Calculated properties

Calculations on AuAl2 (space group Fm-3m) (fluorite-type structure, in shear on (001) along [110], other stresses relaxed) with DFT-r2SCAN (remark: past the first instability in r2SCAN) yield an interatomic distance of the Al-Al neighbours stretched most by the load at 28% strain in shear of 3.424 angstrom.

Calculations on Ti2AlN (space group P63/mmc, hexagonal) (MAX phase, (10-10)[-12-10] shear, other stresses relaxed) with DFT-r2SCAN yield an interatomic distance of the Al-Al neighbours stretched most by the load at 0% strain in shear of 2.976 angstrom, an interatomic distance of the Al-Al neighbours stretched most by the load at 1.4% strain in shear of 2.995 angstrom, an interatomic distance of the Al-Al neighbours stretched most by the load at 3.5% strain in shear of 3.024 angstrom, an interatomic distance of the Al-Al neighbours stretched most by the load at 7% strain in shear of 3.078 angstrom, an interatomic distance of the Al-Al neighbours stretched most by the load at 10.5% strain in shear of 3.139 angstrom and an interatomic distance of the Al-Al neighbours stretched most by the load at 14% strain in shear of 3.202 angstrom.